| compound | symmetry | case | functional | remark | result |
|---|---|---|---|---|---|
| zirconium thallium carbide MAX phase | - | - | r2SCAN with spin–orbit coupling | The undoped crystal's own electrons and holes change the coefficient by 10 μV/K or more up to 10²¹ per cm³ at 300 K, up to 10²¹ at 600 K and up to 10²¹ at 900 K, and the second set's often at heavier doping and lower temperature too. Those values hang on the overlap, and on giving electrons and holes the same relaxation time. r2SCAN can close a real gap. HSE06 gives these bands no gap | intrinsic electrical conductivity divided by the relaxation time at 300 K 290 ×10¹⁸ per Ω m s; intrinsic electrical conductivity divided by the relaxation time at 600 K 290 ×10¹⁸ per Ω m s; intrinsic electrical conductivity divided by the relaxation time at 900 K 290 ×10¹⁸ per Ω m s |
| trigonal GST225 | - | hole transport | HSE06 with spin–orbit coupling | - | thermopower S with 1e+18 carriers/cm³ at 300 K 119 uV/K; thermopower S with 1e+19 carriers/cm³ at 300 K 197 uV/K; thermopower S with 1e+20 carriers/cm³ at 300 K 84 uV/K; thermopower S with 1e+21 carriers/cm³ at 300 K 8 uV/K |
| orthorhombic AgTaS₃ | #63 | - | HSE06 with spin–orbit coupling | - | intrinsic Seebeck coefficient along the a axis at 300 K -237 uV/K; intrinsic Seebeck coefficient along the a axis at 600 K -125 uV/K; intrinsic Seebeck coefficient along the a axis at 900 K -98 uV/K; undoped b-axis Seebeck coefficient at 300 K -214 uV/K; undoped b-axis Seebeck coefficient at 600 K -100 uV/K; undoped b-axis Seebeck coefficient at 900 K -60 uV/K |
| orthorhombic strontium zincate | #33 | - | r2SCAN | - | Psp 60.1 μC cm⁻²; upper limit of the energy barrier to polarisation reversal 32.5 meV per atom; upper bound on the polar well depth 23.8 meV per atom; upper limit on the intrinsic ferroelectric switching field Esw 32.1 MV/cm; excess energy of the non-polar reference phase over the polar crystal 23.8 meV per atom |